DFT results

compound, symmetry, system, theory, remark, result
Fe2MnAl, I4mm, "neutral Al vacancy, Al-rich", DFT-r2SCAN, -, E_form 2.33 eV
NaNdTiO4, P4/nmm, Mg on Nd's site, r2SCAN with HSE06 band edges, "further charges may be stable; The perfect crystal gains by a distortion that a defect or a carrier set off in another calculation, so it is probably unstable at 0 K, and these numbers are for the undistorted form", number of unpaired non-4f electrons (q = 0) 1; number of unpaired non-4f electrons (q = -1) 0.00